Calculated properties

the study of a defect (r2SCAN+rVV10, against HSE06's band edges) gives the Co interstitial (Coᵢ) in SSiTe (P2₁/c, No. 14) a defect formation energy E_f (E_F at midgap, most favorable chemical potentials) of 1.80 eV and an interstitial formation energy at mid-gap (elemental reference) of 1.04 eV.
the study of a defect (r2SCAN+rVV10, against HSE06's band edges, with one trapped carrier's self-interaction removed) gives an Ag dopant on a Zn site (Ag_Zn) in ordered Mg₀.₇₅Zn₀.₂₅Te (P-43m, No. 215) a defect formation energy E_f (E_F at midgap, most favorable chemical potentials) of 0.17 eV.
the study of a defect (r2SCAN+rVV10, against HSE06's band edges) predicts that interstitial As (Asᵢ) in ordered InSb₀.₁₂₅As₀.₈₇₅ (F-43m, No. 216) has a defect formation energy E_f (E_F at midgap, most favorable chemical potentials) of 2.70 eV and an interstitial formation energy at mid-gap (elemental reference) of 2.38 eV.
the study of a defect (r2SCAN+rVV10, against HSE06's band edges) gives the As interstitial (Asᵢ) in AgIn₃Sb₂Te₂ (P-4m2, No. 115) a defect formation energy E_f (E_F at midgap, most favorable chemical potentials) of 3.34 eV and an interstitial formation energy at mid-gap (elemental reference) of 3.02 eV.
the study of a defect (r2SCAN+rVV10, against HSE06's band edges) gives the Be interstitial (Beᵢ) in trigonal GST147 a defect formation energy E_f (E_F at midgap, most favorable chemical potentials) of 1.48 eV and an interstitial formation energy at mid-gap (elemental reference) of 0.70 eV.
the study of a defect (r2SCAN, against HSE06's band edges, with one trapped carrier's self-interaction removed) predicts that a Th dopant on a Pa site (Th_Pa) in Li₃PaS₄ (P2/c, No. 13) has a defect formation energy E_f (E_F at midgap, most favorable chemical potentials) of 0.53 eV.
the study of a defect (r2SCAN, against HSE06's band edges) gives interstitial F in BaSr3Ti4O12 (I4mm) a defect formation energy E_f (E_F at midgap, most favorable chemical potentials) of 2.74 eV and an interstitial formation energy at mid-gap (elemental reference) of -0.63 eV.
the study of a defect (r2SCAN, against HSE06's band edges) gives the Co interstitial (Coᵢ) in ordered GaSb₀.₁₂₅As₀.₈₇₅ (F-43m, No. 216) a defect formation energy E_f (E_F at midgap, most favorable chemical potentials) of 1.83 eV and an interstitial formation energy at mid-gap (elemental reference) of 1.76 eV.
the study of a defect (r2SCAN, against HSE06's band edges, with one trapped carrier's self-interaction removed) predicts that a Ti dopant on a Si site (Ti_Si) in δ′-strontium metasilicate has a defect formation energy E_f (E_F at midgap, most favorable chemical potentials) of 0.86 eV.
the study of a defect (r2SCAN, against HSE06's band edges) predicts that interstitial Zn (Znᵢ) in ordered ZnSe₀.₂₅S₀.₇₅ (R3m, No. 160) has a defect formation energy E_f (E_F at midgap, most favorable chemical potentials) of 2.13 eV and an interstitial formation energy at mid-gap (elemental reference) of 2.13 eV.
the study of a defect (r2SCAN+rVV10, against HSE06's band edges) gives a Cr dopant on an In site (Cr_In) in cubic indium(III) arsenide (F-43m, No. 216) a defect formation energy E_f (E_F at midgap, most favorable chemical potentials) of 1.38 eV.
the study of a defect (r2SCAN+rVV10, against HSE06's band edges) predicts that a Pt dopant on an Al site (Pt_Al) in ordered Ga₀.₂₅Al₀.₇₅Sb (P-43m, No. 215) has a defect formation energy E_f (E_F at midgap, most favorable chemical potentials) of 2.86 eV.